Simulation summary

Task: estimate the r²SCAN result for an O atom (bonded to 4 In; 3.89 Å from the defect) at interstitial H (charge +1; as a hydroxyl; nearest metals In at 2.6 Å, In at 2.6 Å, In at 2.8 Å, Ga at 2.8 Å and Ga at 3.0 Å) in non-crystalline In-Ga oxide of metal composition In:Ga = 2:1 (remark: not checked against measurements; a learned potential made the glass; without the cell's charged background, about 0.2 eV higher per unit of positive charge; with the core hole its sign may differ).
Answer: initial-state contribution to the O 1s binding energy shift from the average over O atoms in the defect-free film 0.62 eV and initial-state O 1s core-level binding energy shift relative to the same atom in the defect-free structure 0.04 eV

Task: estimate the r²SCAN result for an O atom (bonded to 3 Ga; 1.76 Å from the defect) at an O vacancy (charge +2; the missing O was bonded to 3 Ga; nearest metals Ga at 1.8 Å, Ga at 2.5 Å, Ga at 2.5 Å, Ga at 2.5 Å and Ga at 3.1 Å) in amorphous Ga₂O₃ (a-Ga₂O₃) (remark: not checked against measurements; a learned potential made the glass; includes a lasting rearrangement of the glass; without the cell's charged background, about 0.2 eV higher per unit of positive charge; with the core hole its sign may differ).
Answer: initial-state contribution to the O 1s binding energy shift from the average over O atoms in the defect-free film 0.87 eV and initial-state O 1s core-level binding energy shift relative to the same atom in the defect-free structure 0.76 eV

Q: What does r²SCAN give for an O atom (bonded to 3 Ga; 3.38 Å from the defect) at interstitial H (charge -1; as a hydroxyl; nearest metals Zn at 2.5 Å, Ga at 2.5 Å, Zn at 2.6 Å, Ga at 2.8 Å and Ga at 3.0 Å) in non-crystalline Ga-Zn oxide of metal composition Ga:Zn = 5:1 (remark: not checked against measurements; a learned potential made the glass; metals trap two of the electrons; without the cell's charged background, about 0.2 eV higher per unit of positive charge; with the core hole its sign may differ)?
A: The initial-state contribution to the O 1s binding energy shift from the average over O atoms in the defect-free film is -0.48 eV and the initial-state O 1s core-level binding energy shift relative to the same atom in the defect-free structure is -0.49 eV.

Task: estimate the r²SCAN result for an O atom (neighbours Zn at 1.95 Å (which has 5 O), In at 2.10 Å (6 O), In at 2.22 Å (5 O), In at 2.35 Å (6 O); 2.48 Å from the defect) at interstitial H (charge -1; as H on metal; nearest metals In at 1.9 Å, In at 2.0 Å, Ga at 3.0 Å, Ga at 3.2 Å and In at 3.4 Å) in amorphous In-Ga-Zn-O (In:Ga:Zn = 2:3:1) (remark: not checked against measurements; a learned potential made the glass; the structure isn't a minimum in HSE06; usually not the lowest form at this charge; without the cell's charged background, about 0.2 eV higher per unit of positive charge; with the core hole its sign may differ).
Answer: initial-state contribution to the O 1s binding energy shift from the average over O atoms in the defect-free film -0.13 eV and initial-state O 1s core-level binding energy shift relative to the same atom in the defect-free structure -0.62 eV

Q: What does r²SCAN give for an O atom (bonded to 3 In; 3.94 Å from the defect) at interstitial H (charge -1; as H on metal; nearest metals Zn at 1.8 Å, In at 1.8 Å, Zn at 3.2 Å, Ga at 3.4 Å and Ga at 3.7 Å) in amorphous In-Ga-Zn-O (In:Ga:Zn = 4:1:1) (remark: not checked against measurements; a learned potential made the glass; usually not the lowest form at this charge; includes a lasting rearrangement of the glass; without the cell's charged background, about 0.2 eV higher per unit of positive charge; with the core hole its sign may differ)?
A: The initial-state contribution to the O 1s binding energy shift from the average over O atoms in the defect-free film is -0.51 eV and the initial-state O 1s core-level binding energy shift relative to the same atom in the defect-free structure is 0.15 eV.

Task: estimate the r²SCAN result for an O atom (bonded to 3 In and 1 Ga; 3.99 Å from the defect) at interstitial H (charge +1; as a hydroxyl; nearest metals Ga at 2.4 Å, In at 2.6 Å, In at 2.7 Å, In at 3.4 Å and In at 3.6 Å) in non-crystalline In-Ga oxide of metal composition In:Ga = 3:1 (remark: not checked against measurements; a learned potential made the glass; without the cell's charged background, about 0.2 eV higher per unit of positive charge; with the core hole its sign may differ).
Answer: initial-state contribution to the O 1s binding energy shift from the average over O atoms in the defect-free film 0.76 eV and initial-state O 1s core-level binding energy shift relative to the same atom in the defect-free structure 0.21 eV

Task: estimate the r²SCAN result for an O atom (bonded to 4 In; 2.80 Å from the defect) at an O vacancy holding two H (charge +2; as one H on metal and a hydroxyl; the missing O was bonded to 2 In and 2 Zn; nearest metals In at 2.1 Å, In at 2.2 Å, Zn at 2.6 Å, Zn at 3.1 Å and Zn at 3.2 Å) in amorphous In-Ga-Zn-O (In:Ga:Zn = 2:1:3) (remark: not checked against measurements; a learned potential made the glass; without the cell's charged background, about 0.2 eV higher per unit of positive charge; with the core hole its sign may differ).
Answer: initial-state contribution to the O 1s binding energy shift from the average over O atoms in the defect-free film 0.39 eV and initial-state O 1s core-level binding energy shift relative to the same atom in the defect-free structure 0.23 eV

Q: What does r²SCAN give for an O atom (bonded to 3 Ga; 2.58 Å from the defect) at interstitial H (charge -1; as H on metal; nearest metals In at 1.8 Å, Ga at 2.5 Å, Ga at 2.7 Å, Ga at 2.9 Å and Ga at 3.0 Å) in non-crystalline In-Ga oxide of metal composition In:Ga = 1:5 (remark: not checked against measurements; a learned potential made the glass; usually not the lowest form at this charge; without the cell's charged background, about 0.2 eV higher per unit of positive charge; with the core hole its sign may differ)?
A: The initial-state contribution to the O 1s binding energy shift from the average over O atoms in the defect-free film is 0.66 eV and the initial-state O 1s core-level binding energy shift relative to the same atom in the defect-free structure is 0.04 eV.

Q: What does r²SCAN give for an O atom (bonded to 4 Zn; 3.66 Å from the defect) at an O vacancy holding two H (charge +2; as one H on metal and a hydroxyl; the missing O was bonded to 1 In and 3 Zn; nearest metals In at 1.9 Å, Zn at 2.2 Å, Zn at 2.2 Å, Zn at 2.3 Å and In at 3.3 Å) in non-crystalline In-Zn oxide of metal composition In:Zn = 1:3 (remark: not checked against measurements; a learned potential made the glass; without the cell's charged background, about 0.2 eV higher per unit of positive charge; with the core hole its sign may differ)?
A: The initial-state contribution to the O 1s binding energy shift from the average over O atoms in the defect-free film is 0.12 eV and the initial-state O 1s core-level binding energy shift relative to the same atom in the defect-free structure is 0.09 eV.

Q: What does r²SCAN give for an O atom (bonded to 1 In and 2 Ga; to 1 In and 3 Ga without the defect; 1.57 Å from the defect) at an O vacancy (charge +2; the missing O was bonded to 3 Ga; nearest metals Ga at 2.2 Å, Ga at 2.2 Å, Ga at 2.8 Å, Ga at 2.9 Å and Ga at 3.5 Å) in amorphous In-Ga oxide (In:Ga = 1:1) (remark: not checked against measurements; a learned potential made the glass; without the cell's charged background, about 0.2 eV higher per unit of positive charge; with the core hole its sign may differ)?
A: The initial-state contribution to the O 1s binding energy shift from the average over O atoms in the defect-free film is 1.18 eV and the initial-state O 1s core-level binding energy shift relative to the same atom in the defect-free structure is 0.55 eV.

Task: estimate the r²SCAN result for an O atom (bonded to 4 Zn; 2.75 Å from the defect) at an O vacancy with one H 3.7 Å away (charge -1; as H on metal; the missing O was bonded to 1 In, 1 Ga and 2 Zn; the metals nearest to the vacant site are Zn at 1.6 Å, In at 2.0 Å, In at 2.2 Å, Zn at 2.3 Å and Ga at 3.0 Å) in amorphous In-Ga-Zn-O (In:Ga:Zn = 4:2:3) (remark: not checked against measurements; a learned potential made the glass; it may ionize in a larger cell; metals trap two of the electrons, and in HSE06 such forms are almost never as stable as charge +1; without the cell's charged background, about 0.2 eV higher per unit of positive charge; with the core hole its sign may differ).
Answer: initial-state contribution to the O 1s binding energy shift from the average over O atoms in the defect-free film -0.01 eV and initial-state O 1s core-level binding energy shift relative to the same atom in the defect-free structure -0.16 eV

Q: What does r²SCAN give for an O atom (bonded to 3 In and 1 Ga; to 2 In and 1 Ga without the defect; 2.67 Å from the defect) at interstitial H (charge +1; as a hydroxyl; nearest metals Ga at 2.4 Å, Zn at 2.4 Å, Zn at 2.7 Å, In at 3.0 Å and In at 3.2 Å) in amorphous In-Ga-Zn oxide (In:Ga:Zn = 3:1:1) (remark: not checked against measurements; a learned potential made the glass; without the cell's charged background, about 0.2 eV higher per unit of positive charge; with the core hole its sign may differ)?
A: The initial-state contribution to the O 1s binding energy shift from the average over O atoms in the defect-free film is 0.19 eV and the initial-state O 1s core-level binding energy shift relative to the same atom in the defect-free structure is 0.34 eV.